{"compound": "gas-phase dissociative ionization e⁻ + BMe2F → BMeF + CH3⁺ + 2 e⁻", "method": "B2GP-PLYP-D3(BJ)//ωB97X-D3(BJ)", "remark": "not checked against measurements", "0 K thermochemical threshold energy [eV]": 14.20}
{"compound": "HfOsGe", "space_group": "P-62m", "system": "cell and coordinates from the r²SCAN meta-GGA", "method": "r2SCAN+SOC", "Sharvin conductance per unit area through the (0001) plane [×10¹⁵ S/m²]": 0.753, "Sharvin conductance per unit area through the (10-10) plane [×10¹⁵ S/m²]": 0.221, "Sharvin conductance per unit area through the (11-20) plane [×10¹⁵ S/m²]": 0.220, "Sharvin conductance per unit area through the (10-11) plane [×10¹⁵ S/m²]": 0.655}
{"compound": "bare amorphous InGaZnO4", "system": "Ga atom (bonded to 2 C, and to O of the surface) of intact adsorbed GaEt3, coverage 0.86 per nm²", "method": "HSE06 ΔSCF on r2SCAN+rVV10 geometries", "remark": "its lab check passed, but had no case like this; one small patch, and a learned potential made the glass; partly dissociated, with a bond stretched by over 18%; at best metastable, as a reacted form is lower", "Ga 2p3/2 CLS relative to the substrate component [eV]": -0.10}
{"compound": "clean W(110)", "system": "reaction ethanedithiol → C2H5S2* + H* (ethanedithiol = 1,2-ethanedithiol), cell footprint 1.13 nm², gas pressure set to 10 Pa", "method": "transition-state theory on r2SCAN+rVV10", "remark": "this method missed its lab check on sticking probabilities; an upper limit; no saddle was found", "log10(net TOF / s⁻¹) at 150 °C, without competing reactions": 4.4, "log10(net TOF / s⁻¹) at 250 °C, without competing reactions": 4.4, "log10(net TOF / s⁻¹) at 350 °C, without competing reactions": 4.3, "log10(net TOF / s⁻¹) at 450 °C, without competing reactions": 4.3}
{"compound": "dissociative electron ionisation of an isolated BH2(NH3) molecule into BH2⁺, neutral NH3 and 2 outgoing electrons", "method": "ωB97M-V//ωB97X-D3(BJ)", "remark": "not checked against measurements", "0 K thermochemical threshold energy [eV]": 9.45}
{"compound": "Si at the Σ5 (210)[001] symmetric tilt grain boundary in bcc Mo", "system": "one solute atom per 0.89 nm²", "method": "DFT (r2SCAN)", "remark": "not checked against measurements", "free-surface segregation energy, ΔE_seg^FS, relative to substitutional solute in bulk Mo, with the solute where cleavage leaves it (negative = segregation favored) [eV]": -1.72}
{"compound": "bare C54-TiSi2(001)", "system": "surface Ti atom (bonded to H and 8 Si; 0.1 Å below the adsorbate-free surface's top heavy atom) beside intact adsorbed acetone, coverage 0.64 per nm²", "method": "PBEsol ΔSCF on r2SCAN+rVV10 geometries", "remark": "its lab check passed, but had no case like this; the thin slab distorts; the surface is metastable, as it has a lower form; its calibration, in a metal, may not carry over", "Ti 2p3/2 core-level binding energy (CLBE, Fermi-level reference, aligned to one measured peak) [eV]": 453.69}
{"compound": "bare Rh(111)", "system": "surface Rh atom (bonded to 9 Rh, and to C and Al of the adsorbate; 0.2 Å above the adsorbate-free surface's top heavy atom) beside reacted AlHMe2 (split into C2H6Al (on Rh) and H (on Rh)), coverage 1.01 per nm²", "method": "RPBE ΔSCF on r2SCAN+rVV10 geometries", "remark": "its lab check passed, but had no case like this; other products may be lower", "Rh 3d5/2 core-level binding energy (CLBE, Fermi-level reference, aligned to one measured peak) [eV]": 307.17, "Rh 3d5/2 CLS relative to the substrate component [eV]": -0.05}